DFT (r2SCAN) run on CrB-type MoB(0 0 1) surface, slab thickness = 9.2 Å finished: calculated energy gap = 0.0 eV [expt.: bulk MoB (β, Cmcm): band gap = 0 eV (metallic, no gap)]
rev-vdW-DF2 run on Ga4TeSeS2 (space group Cm, monoclinic) finished: CBM effective mass = 0.16 mₑ
SevenNet-0 (machine-learned potential) run on 2H-Ag(0001) surface, slab thickness = 4.8 Å finished: specific surface energy = 0.8 J/m2 [expt.: Ag (Fm-3m): mean surface energy = 1.14 J/m² (crystal-vapour)]
PBE+D3(BJ) run on BiSbSTe2 (space group R3m), sheet, 3 layers (remark: doubtful: the gap is so narrow that the bands may be crossed or inverted) finished: calculated energy gap = 0.0 eV
DFT (r2SCAN) run on LaAu2Si2 (space group I4/mmm), In substituting for Si, under -1% of biaxial strain in the (001) plane, 1 in 10 (remark: doubtful: it includes the strain energy of another functional's geometry) finished: substitution energy = 0.5 eV
hybrid DFT (HSE06) run on Al2PAs (space group R3m), (11-20) surface, 5.9 Å film finished: calculated energy gap = 0.9 eV
LAK run on Ag2CuNiAu4Sn4 (space group C2/m, monoclinic) (remark: doubtful: it includes the strain energy of another functional's geometry) finished: ΔEf = 0.1 eV per atom
RPBE run on Ta3NbN4 (space group C2, monoclinic) (remark: doubtful) finished: CBM effective mass = 0.48 mₑ
DFT (PBEsol) run on SnGe(0001) surface (space group R-3m, rhombohedral), H-passivated thin film, t = 21.2 Å finished: slab thickness between the outermost non-H nuclei = 18.24 Å, d_min (non-H atoms only) = 2.456 Å
RPBE run on Al4SiO8 (space group C2/m, monoclinic) finished: CBM effective mass = 0.41 mₑ
DFT-LDA run on Bi2Se3(0 1 0) surface (space group Pnma, orthorhombic), slab thickness = 8.2 Å (remark: doubtful: it includes the strain energy of another functional's geometry) finished: specific surface energy = 0.6 J/m2
DFT (r2SCAN) run on Rh2As (space group Fm-3m), P substituting for As, 1 in 8 finished: average DOS within approximately ±0.4 eV of the Fermi level = 0.365 states/eV per atom